DFT results

With EAM (force field), we obtain for Pt8PdAl2 (C2/m) a cell volume per atom of 15.0 Å^3/atom. Calculations on AgCdHgAlS4 (Ama2) with PBEsol yield a cell volume per atom of 23.0 Å^3/atom. Calculations on Mg7ZnO8 (P4/mmm) with r2SCAN+D4 yield a calculated largest spacing between adjacent energy levels near the Fermi level of 3.797 eV and a calculated energy gap between occupied and unoccupied states of 3.797 eV. Calculations on a neutral missing Br atom (V_Br) in Cs2BrClF2 (I4mm) (pure-element reservoirs, 30-atom supercell) with PBEsol yield a defect formation enthalpy ΔHf of 1.43 eV. With PBEsol, we obtain for Cd substituting for Ag in CaAgBi (Cmc21) (1 in 8) a substitutional energy of 0.58 eV. With PBEsol, we obtain for ordered Sn0.125Ge0.25Si0.625 (I-42m) a calculated largest spacing between adjacent energy levels near the Fermi level of 0.397 eV and a calculated energy gap between occupied and unoccupied states of 0.397 eV. Calculations on Ba2MgO3 (C2/c) with HSE06 yield a cell volume per atom of 17.6 Å^3/atom. Calculations on the (10-10) surface of Li4SrBi2 (R-3m) (6.9 Å film) with HSE12 yield an E_vac − EF of 3.24 eV. Calculations on a vanadium atom occupying a Ga lattice site (site 2 of 2) in gamma-GaSe (25% V doping) with LDA+U (remark: doubtful: the moment doesn't fit the electron count, so bands are partly filled on this k-mesh) yield a M_tot per cell of 2.49 μB and a largest single-site spin moment (m_max) of 2.429 μB. With HSE06, we obtain for a neutral missing Cr atom (V_Cr) in Ta2CrB6 (P6/mmm) (simulation box of 36 atoms) (remark: doubtful) a M_tot per cell of 6.149 μB and a largest single-site spin moment (m_max) of 2.293 μB. Calculations on Sb substituting for Cd (site 1 of 2) in MgCdTe2 (Cm) (1 in 12) with MACE-MPA-0 (machine-learned potential) yield a substitutional energy of 2.08 eV. With HSE06, we obtain for the (100) face of AcHO2 (P21/m) (film 4.3 angstroms in thickness) a calculated direct gap Eg,dir of 4.326 eV.